## anatase (titanium dioxide), Y-N pair (Y_{Ti}–N_{O}), charge +1, spin 1/2, about Cs symmetry
PBEsol on HSE06 geometries results
integrated spin density summed over all N sites: 0.61 electrons
integrated spin density summed over all O sites: 0.39 electrons
integrated spin density summed over all Ti sites: -0.01 electrons
integrated spin density summed over all Y sites: 0.01 electrons